Simulation summary

When C randomly substituted for Ni in trigonal intermetallic Ni2Al3 (#164) (6.0 per 100 lattice sites, or 15% of the Ni sites) is calculated with DFT (PBEsol) (remark: many defects may have changed form on relaxing; a cell changed shape, which a film might not allow), the typical nearest-neighbor distance d(C–C) is 3.20 Å, the typical interatomic distance from carbon to the closest nickel atom is 3.24 Å, the typical interatomic distance from carbon to the closest aluminum atom is 2.01 Å, the typical nearest-neighbor distance d(Ni–Ni) is 2.65 Å, the typical interatomic distance from nickel to the closest aluminum atom is 2.38 Å and the typical nearest-neighbor distance d(Al–Al) is 2.69 Å.

We ran DFT (PBEsol) on carbon atoms inserted at random interstitial positions in cubic cobalt silicide CoSi2 (#225) (12.1 per 100 lattice sites, begun near sites of Co, with those atoms pushed between the sites instead) (remark: the lattice partly rebuilt itself on relaxing; a cell changed shape, which a film might not allow; not fully relaxed; cells with the interstitials begun elsewhere end lower) and found that its typical nearest-neighbor distance d(C–C) is 2.94 Å, its typical interatomic distance from carbon to the closest cobalt atom is 3.13 Å, its typical interatomic distance from carbon to the closest silicon atom is 1.85 Å, its typical nearest-neighbor distance d(Co–Co) is 2.56 Å, its typical interatomic distance from cobalt to the closest silicon atom is 2.24 Å and its typical nearest-neighbor distance d(Si–Si) is 2.49 Å.